Calculated properties

PBEsol gives BaMnBi2O8 (C2/m) a cell volume per atom of 15.3 Å³ per atom. HSE06 gives Mg2BiSbN4 (Pmn2_1) a calculated smallest direct gap of 2.304 eV.